DFT results

r²SCAN run on a Ga dangling bond (backed by three N) with added H near the interface of SiO2 on the polar faces of GaN, 0.6 Å into the GaN from interface 1, the Ga face, (0001), of GaN against SiO2 (remark: one site in one model; shallow levels aren't counted; a lower structure may be missing; a form with H as a separate proton is probably lower) finished: sole stable charge state within the GaN band gap = 0.00 e
HSE06 run on an N dangling bond (backed by three Ga) with S in place of the N near the interface of Al2O3 on GaN(0001), 1.2 Å into the GaN from interface 2, the N face, (000-1), of GaN against Al2O3 (remark: one site in one model; shallow levels aren't counted) finished: sole stable charge state within the GaN band gap = 0.00 e
HSE06 run on Al_Ga near the interface of pseudomorphic Al0.25Ga0.75N on GaN(0001), 1.6 Å into GaN from interface 2, N-face GaN (000-1) / Al0.25Ga0.75N, 4-fold N coordination (remark: one site in one model; shallow levels aren't counted) finished: sole stable charge state within the GaN band gap = 0.00 e
HISS run on silicon dangling bond bonded to three N with Al substituted for the silicon atom, near the interface of Si3N4 on the polar faces of GaN, 1.0 Å from the N-face GaN (000-1) interface (interface 2) into the amorphous Si3N4 (remark: one site in one model; shallow levels aren't counted) finished: sole stable charge state within the GaN band gap = 0.00 e